Calculated properties

kesterite-type Li2CuPS4 was studied in PBEsol, where its mean electron mass equals 1.24 electron masses.
Al1 H1 Na1 Sb1 in P6_3mc was studied in MN15-L, where its mean electron mass equals 0.32 electron masses.
ordered Na0.5Li0.5SnI3 in R3 was studied in HSE06 (remark: doubtful), where its mean electron mass equals 0.58 electron masses.
Within MGGAC, ordered MgSe0.5Te0.5 in P4/mmm is found to have a mean electron mass of 0.27 electron masses.
Within r2SCAN, Bi1 Cu1 O2 in C2/m is found to have a mean electron mass of 0.38 electron masses.
F1 H2 K3 in P-3m1 was studied in WC, where its mean electron mass equals 0.56 electron masses.
Ba2 Bi1 In1 O6 in R-3 was studied in PBEsol, where its mean electron mass equals 0.55 electron masses.
K3 Nb2 O8 Sc1 in P-3m1 was studied in r2SCAN+D3(BJ)-ATM, where its mean electron mass equals 1.04 electron masses.